We ran r2SCAN+rVV10 on initially bare 4H-SiC(11-20), after adsorbing 11.2 H per nm² (1.07 nm² cell) (remark: from a provisional projection) and found that its mean H-C ICOHP (added H bonded to 1 C) is -8.04 eV and its mean H-C bond order ICOBI (added H bonded to 1 C) is 0.90.